Computed values

At the binary-encounter-Bethe (BEB) theory on G0W0 levels//ωB97X-D3(BJ) level, gaseous Mo(NtBu)2(NMe2) (name: bis(tert-butylimido)(dimethylamido)molybdenum) (remark: not checked against measurements) shows a total electron-impact ionization cross section at 50 eV of 41.3 Å², a total electron-impact ionization cross section at 70 eV of 43.4 Å², a total electron-impact ionization cross section at 100 eV of 42.0 Å², a total electron-impact ionization cross section at 200 eV of 33.1 Å², a total electron-impact ionization cross section at 500 eV of 19.3 Å² and a total electron-impact ionization cross section at 1000 eV of 11.7 Å². At the binary-encounter-Bethe (BEB) theory on G0W0 levels//ωB97X-D3(BJ) level, gaseous CH2NH2 (name: aminomethyl radical) (remark: not checked against measurements) shows a total electron-impact ionization cross section at 50 eV of 5.59 Å², a total electron-impact ionization cross section at 70 eV of 5.91 Å², a total electron-impact ionization cross section at 100 eV of 5.74 Å², a total electron-impact ionization cross section at 200 eV of 4.56 Å², a total electron-impact ionization cross section at 500 eV of 2.67 Å² and a total electron-impact ionization cross section at 1000 eV of 1.62 Å². At the binary-encounter-Bethe (BEB) theory on G0W0 levels//ωB97X-D3(BJ) level, gaseous Mo(EtCp)H2 (name: (ethylcyclopentadienyl)dihydridomolybdenum) (remark: not checked against measurements) shows a total electron-impact ionization cross section at 50 eV of 23.7 Å², a total electron-impact ionization cross section at 70 eV of 24.6 Å², a total electron-impact ionization cross section at 100 eV of 23.7 Å², a total electron-impact ionization cross section at 200 eV of 18.5 Å², a total electron-impact ionization cross section at 500 eV of 10.8 Å² and a total electron-impact ionization cross section at 1000 eV of 6.49 Å². According to binary-encounter-Bethe (BEB) theory on G0W0 levels//ωB97X-D3(BJ), gaseous V(OiPr)2 (name: diisopropoxovanadium) (remark: not checked against measurements) has a total electron-impact ionization cross section at 50 eV of 24.0 Å², a total electron-impact ionization cross section at 70 eV of 25.7 Å², a total electron-impact ionization cross section at 100 eV of 25.3 Å², a total electron-impact ionization cross section at 200 eV of 20.5 Å², a total electron-impact ionization cross section at 500 eV of 12.3 Å² and a total electron-impact ionization cross section at 1000 eV of 7.50 Å². According to binary-encounter-Bethe (BEB) theory on G0W0 levels//ωB97X-D3(BJ), gaseous AlMe(NEtMe) (name: (ethylmethylamido)(methyl)aluminium) (remark: not checked against measurements) has a total electron-impact ionization cross section at 50 eV of 17.8 Å², a total electron-impact ionization cross section at 70 eV of 18.4 Å², a total electron-impact ionization cross section at 100 eV of 17.6 Å², a total electron-impact ionization cross section at 200 eV of 13.6 Å², a total electron-impact ionization cross section at 500 eV of 7.80 Å² and a total electron-impact ionization cross section at 1000 eV of 4.69 Å². According to binary-encounter-Bethe (BEB) theory on G0W0 levels//ωB97X-D3(BJ), gaseous ZnMe(Me-amd) (name: (N,N'-dimethylacetamidinato)(methyl)zinc) (remark: not checked against measurements) has a total electron-impact ionization cross section at 50 eV of 19.9 Å², a total electron-impact ionization cross section at 70 eV of 21.4 Å², a total electron-impact ionization cross section at 100 eV of 21.2 Å², a total electron-impact ionization cross section at 200 eV of 17.6 Å², a total electron-impact ionization cross section at 500 eV of 10.9 Å² and a total electron-impact ionization cross section at 1000 eV of 6.77 Å². At the binary-encounter-Bethe (BEB) theory on G0W0 levels//ωB97X-D3(BJ) level, gaseous MoCp2H2 (name: bis(cyclopentadienyl)dihydridomolybdenum) (remark: not checked against measurements) shows a total electron-impact ionization cross section at 50 eV of 31.5 Å², a total electron-impact ionization cross section at 70 eV of 32.6 Å², a total electron-impact ionization cross section at 100 eV of 31.2 Å², a total electron-impact ionization cross section at 200 eV of 24.3 Å², a total electron-impact ionization cross section at 500 eV of 14.1 Å² and a total electron-impact ionization cross section at 1000 eV of 8.47 Å². According to binary-encounter-Bethe (BEB) theory on G0W0 levels//ωB97X-D3(BJ), gaseous Hf(NMe2)2(OEt) (name: bis(dimethylamido)(ethoxo)hafnium) (remark: not checked against measurements) has a total electron-impact ionization cross section at 50 eV of 29.7 Å², a total electron-impact ionization cross section at 70 eV of 31.1 Å², a total electron-impact ionization cross section at 100 eV of 30.1 Å², a total electron-impact ionization cross section at 200 eV of 23.8 Å², a total electron-impact ionization cross section at 500 eV of 13.9 Å² and a total electron-impact ionization cross section at 1000 eV of 8.41 Å². At the binary-encounter-Bethe (BEB) theory on G0W0 levels//ωB97X-D3(BJ) level, gaseous Hf(NH2)2(NMe2) (name: diamido(dimethylamido)hafnium) (remark: not checked against measurements) shows a total electron-impact ionization cross section at 50 eV of 19.8 Å², a total electron-impact ionization cross section at 70 eV of 20.5 Å², a total electron-impact ionization cross section at 100 eV of 19.7 Å², a total electron-impact ionization cross section at 200 eV of 15.5 Å², a total electron-impact ionization cross section at 500 eV of 9.02 Å² and a total electron-impact ionization cross section at 1000 eV of 5.45 Å². At the binary-encounter-Bethe (BEB) theory on G0W0 levels//ωB97X-D3(BJ) level, gaseous SiMe2(nPr) (name: dimethyl(propyl)silicon) (remark: not checked against measurements) shows a total electron-impact ionization cross section at 50 eV of 18.8 Å², a total electron-impact ionization cross section at 70 eV of 19.5 Å², a total electron-impact ionization cross section at 100 eV of 18.6 Å², a total electron-impact ionization cross section at 200 eV of 14.3 Å², a total electron-impact ionization cross section at 500 eV of 8.16 Å² and a total electron-impact ionization cross section at 1000 eV of 4.89 Å². At the binary-encounter-Bethe (BEB) theory on Hartree-Fock orbitals with an ωB97M-V threshold level, gaseous MoO2(NH2)(iPr-amd) (name: amido(N,N'-diisopropylacetamidinato)dioxomolybdenum) (remark: not checked against measurements) shows a total electron-impact ionization cross section at 50 eV of 29.0 Å², a total electron-impact ionization cross section at 70 eV of 31.7 Å², a total electron-impact ionization cross section at 100 eV of 31.6 Å², a total electron-impact ionization cross section at 200 eV of 25.9 Å², a total electron-impact ionization cross section at 500 eV of 15.6 Å² and a total electron-impact ionization cross section at 1000 eV of 9.53 Å². At the binary-encounter-Bethe (BEB) theory on G0W0 levels//ωB97X-D3(BJ) level, gaseous Zr(NH2)3 (name: triamidozirconium) (remark: not checked against measurements) shows a total electron-impact ionization cross section at 50 eV of 14.4 Å², a total electron-impact ionization cross section at 70 eV of 14.9 Å², a total electron-impact ionization cross section at 100 eV of 14.3 Å², a total electron-impact ionization cross section at 200 eV of 11.3 Å², a total electron-impact ionization cross section at 500 eV of 6.59 Å² and a total electron-impact ionization cross section at 1000 eV of 3.99 Å². At the binary-encounter-Bethe (BEB) theory on Hartree-Fock orbitals with an ωB97M-V threshold level, gaseous Mo(CO)5(SMe2) (name: pentacarbonyl(dimethyl sulfide)molybdenum) (remark: not checked against measurements) shows a total electron-impact ionization cross section at 50 eV of 24.2 Å², a total electron-impact ionization cross section at 70 eV of 26.5 Å², a total electron-impact ionization cross section at 100 eV of 26.6 Å², a total electron-impact ionization cross section at 200 eV of 22.0 Å², a total electron-impact ionization cross section at 500 eV of 13.4 Å² and a total electron-impact ionization cross section at 1000 eV of 8.23 Å². At the binary-encounter-Bethe (BEB) theory on G0W0 levels//ωB97X-D3(BJ) level, gaseous Au(PMe3) (name: (trimethylphosphine)gold) (remark: not checked against measurements) shows a total electron-impact ionization cross section at 50 eV of 20.8 Å², a total electron-impact ionization cross section at 70 eV of 21.5 Å², a total electron-impact ionization cross section at 100 eV of 20.6 Å², a total electron-impact ionization cross section at 200 eV of 16.1 Å², a total electron-impact ionization cross section at 500 eV of 9.35 Å² and a total electron-impact ionization cross section at 1000 eV of 5.65 Å². At the binary-encounter-Bethe (BEB) theory on G0W0 levels//ωB97X-D3(BJ) level, gaseous AlH(PH3) (name: hydrido(phosphine)aluminium) (remark: not checked against measurements) shows a total electron-impact ionization cross section at 50 eV of 10.3 Å², a total electron-impact ionization cross section at 70 eV of 9.89 Å², a total electron-impact ionization cross section at 100 eV of 8.85 Å², a total electron-impact ionization cross section at 200 eV of 6.26 Å², a total electron-impact ionization cross section at 500 eV of 3.37 Å² and a total electron-impact ionization cross section at 1000 eV of 1.97 Å². At the binary-encounter-Bethe (BEB) theory on G0W0 levels//ωB97X-D3(BJ) level, gaseous Zr(SH)3 (name: tris(sulfanyl)zirconium) (remark: not checked against measurements) shows a total electron-impact ionization cross section at 50 eV of 17.9 Å², a total electron-impact ionization cross section at 70 eV of 18.0 Å², a total electron-impact ionization cross section at 100 eV of 16.7 Å², a total electron-impact ionization cross section at 200 eV of 12.5 Å², a total electron-impact ionization cross section at 500 eV of 6.99 Å² and a total electron-impact ionization cross section at 1000 eV of 4.16 Å². At the binary-encounter-Bethe (BEB) theory on G0W0 levels//ωB97X-D3(BJ) level, gaseous Ti(NMe2)3(SMe) (name: tris(dimethylamido)(methanethiolato)titanium) (remark: not checked against measurements) shows a total electron-impact ionization cross section at 50 eV of 36.9 Å², a total electron-impact ionization cross section at 70 eV of 38.5 Å², a total electron-impact ionization cross section at 100 eV of 37.1 Å², a total electron-impact ionization cross section at 200 eV of 29.1 Å², a total electron-impact ionization cross section at 500 eV of 16.9 Å² and a total electron-impact ionization cross section at 1000 eV of 10.2 Å².